formula; symmetry; method; volume [Å³/atom]
Rh4Ir5; I4/mmm; r2SCAN; 14.0